Simulation summary

Task: estimate the HLE16 result for SrCaBi2O6 in R3 (-2.25% biaxial strain in the (10-10) plane, other dimensions held).
Answer: direction-averaged optical dielectric constant 4.258 and isotropically averaged refractive index n(λ → ∞) 2.063